Calculated properties

| compound | space group | case | method | remark | result |
|---|---|---|---|---|---|
| TlPd7 | Fm-3m | on the lattice of Pd7Al | hybrid DFT (HSE06) | - | calculated VBM–CBM gap 0.00 eV |
| In2Ga4Te5Se | Cm | - | DFT (r2SCAN) | doubtful: it includes the strain energy of another functional's geometry | formation energy per atom -0.48 eV atom⁻¹ |
| Mg3In2Sn3 | Immm | - | PET-OMAD-S (machine-learned potential) | - | lowest zone-center optical phonon frequency (negative if imaginary) 26.41 cm-1 |
| γ-tellurium dioxide | P212121 | - | DFT-LDA | - | reciprocal of the direction-averaged inverse hole effective mass 3.754 mₑ |